DFT results

* alpha-quartz silicon(IV) oxide (No. 154), complex of magnesium at the silicon position and an interstitial lithium atom, charge -1: r2SCAN meta-GGA (remark: such values missed their lab check) initial-state Si 2p BE shift vs. pristine bulk (one atom, 4.0 Å from defect center) -0.04 eV, initial-state Si 2p BE shift vs. pristine bulk (one atom, 4.1 Å from defect center) -0.30 eV